DFT results

At the r2SCAN level, La3Ca5Se8 (R-3m, no. 166) shows a volume per atom of 27 Å³/atom.
According to r2SCAN, the CdMgGe2P4 (103) surface (I-4, no. 82) has a specific surface energy of 0.8 J m-2.
According to r²SCAN+U, Ru3Sr2O8 (C2/m, no. 12) has a largest local moment of 1.21 Bohr magnetons, a magnetization of 0.00 T and an energy advantage of parallel spin alignment over the best alternative arrangement of -49 meV per magnetic atom.
At the r2SCAN level, the Al2ZnSe2S2 (001) surface (Imma, no. 74) shows a specific surface energy of 0.6 J m-2.
At the r2SCAN level, tau-boride Ni21B6Sb2 shows a magnetization M of 0.1 μB/atom.
At the r²SCAN+rVV10 level, Cu2Al2Se3S (C2) shows a shear modulus of 33 GPa and a tensile modulus of 86 GPa.
At the r2SCAN level, Mn5SiC (Cmcm, no. 63) shows a shear modulus of 97 GPa and a tensile modulus of 235 GPa.
According to r2SCAN, aluminium orthophosphate (P21, no. 4) has an E_form of -2.9 eV per atom. Experimentally, AlPO4 (berlinite, P3121) has a formation enthalpy of -1733.4 kJ/mol (298.15 K).
At the r2SCAN level, the Ba5OS4 (100) surface (I4, no. 79) shows a specific surface energy of 0.5 J m-2.
According to r²SCAN+rVV10, AgZnInTe3 (Cm) has a density of 5.88 g/cc, a decomposition energy ΔEd (compound minus competing phases) of 14 meV per atom and a cohesive energy of the solid of 2.88 eV per atom.
At the r2SCAN level, Ga2Mg2SrN4 (C2/m, no. 12) shows a calculated energy gap of 2.1 eV.
According to PBEsol+DMFT at 600 K, tetragonal spinel manganese orthotitanate has a minimum of the magnetic-ion character at the VBM and at the CBM (DMFT, 0 if gapless or if the gap is set by a wide band) of 2 %.
At the r2SCAN level, the (10-11) surface of Pr5Co19B6 (P6/mmm) shows a specific surface energy of 2.0 J m-2.
According to r2SCAN, Al3Nd2Si (Pmm2, no. 25) has a density of 4.81 g/cc, a decomposition energy ΔEd (compound minus competing phases) of 19 meV per atom and a N(EF) of 0.34 per eV per atom.
At the r2SCAN level, CuAu-ordered Ga0.5Al0.5As (P-4m2, no. 115) shows an energy required to release solid arsenic of 0.89 eV per As atom and a mass fraction released as As in the first step of 30.4 %.
At the r2SCAN level, AlSi6P (R3m, no. 160) shows a calculated energy gap of 0.2 eV.